Simulation summary

Task: estimate the DFT (r2SCAN) result for hexagonal Ta₄C₂SbP (space group No. 187).
Answer: zz component of the C electric-field-gradient tensor in its principal axis system 0.27 ×10²¹ V/m², η of the EFG at C 0.00, zz component of the Sb electric-field-gradient tensor in its principal axis system -10.9 ×10²¹ V/m², η of the EFG at Sb 0.00, size of the Sb NMR quadrupolar coupling CQ 143 MHz and frequency of the uppermost Sb NQR line 43.0 MHz

Q: What does r²SCAN+rVV10 shifted to the HSE06 gap give for triclinic K₂VSe₂S (space group No. 2)?
A: The refractive index at 589 nm for light polarized at 9° to a is 2.16, the RI (λ = 589 nm, close to the ac-plane normal) is 2.49 and the principal refractive index at 589 nm (axis nearly normal to the ab plane) is 2.90.

Q: What does DFT (r2SCAN) give for monoclinic W₂Co₃Ir₃ (space group No. 6)?
A: The occupation n_5d per W atom is 4.9, the occupied W 5d band center relative to the Fermi level is -3.70 eV, the occupation n_3d per Co atom is 7.8, the occupied Co 3d band center relative to the Fermi level is -2.44 eV, the occupation n_5d per Ir atom is 7.9 and the occupied Ir 5d band center relative to the Fermi level is -3.98 eV.

Task: estimate the r²SCAN+rVV10 shifted to the HSE06 gap result for rhombohedral PmCuPBr (space group No. 166).
Answer: refractive index for 589 nm light polarised normal to the c axis 3.50 and refractive index along the c axis at 589 nm 3.64

Q: What does DFT (r2SCAN) give for monoclinic WNi₂Pt₆ (space group No. 12)?
A: The formation energy is -0.18 eV atom⁻¹.

Task: estimate the DFT (r2SCAN) result for orthorhombic MgSn₂O₂(PO₄)₂ (space group No. 43).
Answer: occupation n_5s per Sn atom 0.7, barycentre of the filled part of the Sn 5s band referenced to the valence band edge Ev -7.13 eV, occupation n_5p per Sn atom 0.9, barycentre of the filled part of the Sn 5p band referenced to the valence band edge Ev -4.60 eV, occupation n_3p per P atom 1.0 and barycentre of the filled part of the P 3p band referenced to the valence band edge Ev -4.96 eV

Q: What does DFT (r2SCAN) give for hexagonal TiPtGa (space group No. 194)?
A: The DOS at the Fermi level (SOC included) is 0.44 per eV per atom.

Task: estimate the DFT (r2SCAN) result for tetragonal LiBa₂AgO₄ (space group No. 123).
Answer: size of the O NMR quadrupolar coupling CQ 9.11 MHz and frequency of the uppermost O NQR line 2.68 MHz

Q: What does DFT (r2SCAN) give for Sr2Ru5B4 (space group Fmmm)?
A: The electronic density of states at the Fermi level N(EF) is 0.55 per eV per atom.

Task: estimate the r²SCAN+rVV10 result for monoclinic Rb₂Mn₂USe₆ (space group No. 12).
Answer: degree of spin polarization of the current 100 %

Q: What does DFT (r2SCAN) give for monoclinic Y₄Pd₂Zn₅ (space group No. 10)?
A: The closest Zn–Zn contact distance is 2.59 Å, the first-neighbor distance r(Pd–Zn) is 2.70 Å and the first-neighbor distance r(Y–Pd) is 2.82 Å.

Q: What does DFT (r2SCAN) give for cubic Sc₆Ga₂CN (space group No. 225)?
A: The occupation n_2p per C atom is 3.5, the occupied C 2p band center relative to the Fermi level is -2.83 eV, the occupation n_2p per N atom is 4.3 and the occupied N 2p band center relative to the Fermi level is -4.52 eV.

Task: estimate the DFT (r2SCAN) result for the 193Ir Mössbauer spectrum of tetragonal TiNi₂Ir (space group No. 123).
Answer: δ(Ir) relative to metallic Ir 1.34 mm/s

Task: estimate the DFT (r2SCAN) result for tetragonal CaRh₂Zn₂B (space group No. 123) (remark: metallic, and in good metals electrons carry most of the heat).
Answer: electronic contribution to the thermal conductivity at 300 K (Wiedemann–Franz law) 32 W m⁻¹ K⁻¹, Pugh's ductility index (B/G) 1.80, compressional wave velocity 5.64 km s⁻¹, shear wave velocity 3.18 km s⁻¹, mean acoustic wave velocity 3.54 km s⁻¹, TD 421 K and amorphous limit of the lattice thermal conductivity 1.1 W m⁻¹ K⁻¹

Q: What does DFT (r2SCAN) give for triclinic LiHg₂CdF₈ (space group No. 2)?
A: The site-resolved magnetic moment (Hg) is 0.16 Bohr magnetons.

Q: What does DFT (r2SCAN) give for rhombohedral Pd₂AuGe₄ (space group No. 166)?
A: The palladium 4d density of states at the Fermi energy per eV per palladium atom is 0.21, the gold 5d density of states at the Fermi energy per eV per gold atom is 0.14, the germanium 4s density of states at the Fermi energy per eV per germanium atom is 0.074 and the germanium 4p density of states at the Fermi energy per eV per germanium atom is 0.35.